DFT results

We ran r2SCAN, with independent particles on orthorhombic Cu3La2Pt (Imm2) and found that its Im(ñ) of the film at 193 nm is 1.86 and its optical constant n of the film at a wavelength of 193 nm is 1.17.
We ran G0W0@PBEsol on tetragonal Ni3Zn (I4/mmm) and found that its electron lifetime at 2 eV (G0W0 on PBEsol) is 4.9 fs, its inelastic mean free path λ for electrons at 2 eV from one-shot GW with a PBEsol starting point is 5.5 nm, its inelastic mean free path λ for electrons at 5 eV from one-shot GW with a PBEsol starting point is 1.5 nm, its inelastic lifetime τ of 2 eV holes from PBEsol-based G0W0 is 1.4 fs, its PBEsol+G₀W₀ inelastic mean free path (IMFP) of 2 eV holes is 0.2 nm and its IMFP of majority-spin electrons relative to minority-spin electrons at 2 eV (single-shot GW, PBEsol orbitals) is 2.24.
We ran r2SCAN+rVV10 on rhombohedral GePb4S4Te (R3m) and found that its volume is 26.4 Å^3/atom.
When monoclinic Ca3MnO4 (C2/m) is calculated with r²SCAN, the volume is 13.0 Å^3/atom.
When hexagonal CoS6Ta3 (P6_322) is calculated with r2SCAN+rVV10, the magnetic moment per atom is 0.00 Bohr magnetons per atom.
We ran HSE06, on the structure from r2SCAN+U, of the electrons alone, at long wavelengths on Mg2VO3 (Immm) and found that its birefringence Δn is 0.100 and its real part of the refractive index is 1.919.
When tetragonal Al4GaSb5 (I-4) is calculated with TASK, the calculated band gap Eg is 1.94 eV. Experiment gives Al0.8Ga0.2Sb (alloy, F-43m) a band gap of 1.49 eV (300 K, cast ingot, p-type 8.6e17 to 2.8e18 cm-3, optical).
We ran r2SCAN+rVV10 on Y2Te2Se (P-3m1) and found that its lattice thermal conductivity along the most conductive direction at 300 K (BTE, r2SCAN) is 3.66 W m-1 K-1.
We ran r2SCAN+rVV10 on V2MoO8 (Cmm2) and found that its E_f is -2.31 eV per atom.
We ran r2SCAN+rVV10 on monoclinic Ga5P3Se3 (Cc) and found that its E_f is -0.59 eV per atom.
When Y4PtAg3 (Im-3m) is calculated with r²SCAN, the E_f is -0.56 eV per atom.
When monoclinic N4Sc5 (C2/m) is calculated with r²SCAN, the volume is 12.8 Å^3/atom.
When rhombohedral Al3O7P (R3m) is calculated with an optimally tuned hybrid (PBE-based), the calculated difference between the minimum direct gap and the fundamental gap with the optimally tuned hybrid functional is 0.07 eV, the optimally tuned αSR is 36.6 % and the mean-square spread of the Wannier orbital chosen for optimal tuning is 0.99 Å².
We ran r²SCAN on rhombohedral SSc2 (R-3m) and found that its spin polarization of the current (negative for minority spin) is 0.00 %, its lowest Drude plasma frequency in any crystal direction is 2.85 eV, its plasma frequency maximized over polarization directions is 2.94 eV, its ρ × λ is 19.6 10⁻¹⁶ Ω m², its product of bulk resistivity and mean free path along the most favourable axis is 18.2 10⁻¹⁶ Ω m² and its worst-axis ρλ product is 23.1 10⁻¹⁶ Ω m².
We ran r2SCAN+rVV10 on CdBiSb (P1) and found that its volume is 29.0 Å^3/atom.
We ran r²SCAN on hexagonal Ba4Nb2O9 (0001) (P6_3/m) and found that its surface energy is 0.66 J m-2.
When IrCu (P4/nmm) is calculated with r²SCAN, the magnetic moment per atom is 0.00 Bohr magnetons per atom.
When InAlSb2 (P-4m2) is calculated with Boltzmann equation in r2SCAN+rVV10, the proportion of κL due to wave-like phonon tunnelling at 300 K (Boltzmann equation, r2SCAN) is 0.28 %, the max/min LTC anisotropy at 300 K (DFT-r2SCAN + BTE) is 1.26, the smallest eigenvalue of the κL tensor at 300 K (r2SCAN-BTE) is 13.75 W m-1 K-1, the mean relative spectral width of the phonon modes at 300 K from Boltzmann transport theory at the r²SCAN level is 0.57 % and the average κ_lat (r2SCAN+vdW, 300 K) is 16.2 W m-1 K-1.
When orthorhombic O20Sn7Ti3 (Cmmm) is calculated with r²SCAN, the lattice thermal conductivity along the most conductive direction at 300 K (r2SCAN) is 18.71 W m-1 K-1.
When orthorhombic IrNpSn (Amm2) is calculated with r²SCAN, the E_f is -0.76 eV per atom.
When orthorhombic CoMgO12Pt6 (Pmmm) is calculated with r2SCAN+U, the calculated band gap Eg is 0.52 eV.
We ran r²SCAN on tetragonal In2OSc4 (I4/mmm) and found that its average C_abs/V of a small sphere in water (λ = 400–700 nm) is 19.9 μm² per μm³.
We ran Ziman's formula (on r2SCAN's electron-phonon coupling, with PBEsol's spin-orbit correction) on tetragonal PaPd12Sc3 (P4/mmm) and found that its temperature coefficient of the phonon-limited resistivity at 300 K (r2SCAN, with any spin-orbit correction) is 0.364 % per K.
When cubic cadmium indium sulfide (CdIn2S4) (Fd-3m) is calculated with an optimally tuned hybrid (PBE-based), the optimally tuned αSR is 24.3 % and the mean-square spread of the Wannier orbital chosen for optimal tuning is 2.65 Å².